Q: What does DFT-r2SCAN give for the N dopant at the O site of amorphous In-Ga-O with cation ratio In:Ga = 1:2 (3-fold O site, pre-defect distances 1.81/1.86 Å to Ga and 2.06 Å to In) (remark: a learned potential made the glass; not checked against measurements, and a related check on crystals missed; a single hole may be bound too weakly; one site in one model)?
A: The Ec − ε(+/0) is 1.08 eV, the Ec − ε(0/−) is 0.39 eV, the ε(+/0) − Ev is 0.69 eV and the ε(0/−) − Ev is 1.38 eV.

Task: estimate the DFT-r2SCAN result for low-density a-InGaZnO4 (5.53 g/cm³) with interstitial O (O_a–O_b peroxo species when q = 0, r(O_a–Zn) = 1.96 Å, r(O_a–In) = 2.13 Å, r(O_b–In) = 2.18, 2.24, 2.33 Å) (remark: a learned potential made the glass; not checked against measurements, and a related check on crystals missed; the RPA puts such levels lower in energy; one site in one model; includes a lasting rearrangement of the glass).
Answer: Ec − ε(0/2−) 0.64 eV

Q: What does DD-PBE0 give for self-trapped holes (a peroxide at charge +2) in amorphous Ga-Zn oxide (Ga:Zn = 5:1) (on atoms within a few Å of an O site at the top of the valence band, originally bonded to Ga at 1.88 Å, Ga at 1.91 Å, Zn at 1.92 Å) (remark: a learned potential made the glass; not checked against measurements, and a related check on crystals missed; one site in one model)?
A: The Ec − ε(2+/0) is 3.16 eV and the ε(2+/0) − Ev is 1.46 eV.

Task: estimate the DD-PBE0 result for (O2)_i in amorphous In–Ga–Zn–O (In:Ga:Zn = 3:1:2) (at a void-edge site hosting molecular O2 (S = 1) at q = 0, neither O coordinated to a metal) (remark: a learned potential made the glass; not checked against measurements, and a related check on crystals missed; one site in one model; includes a lasting rearrangement of the glass).
Answer: Ec − ε(0/2−) 0.58 eV and Ec − ε(−/2−) 0.89 eV